Calculated properties

The (0001) facet of HfTiInN (space group P-3m1, no. 164) was studied in r2SCAN, where its γ_surf equals 1.89 J/m2. Within r2SCAN, the (110) surface of Cs12ScIr3F28 (space group Immm) is found to have a γ_surf of 0.17 J/m2.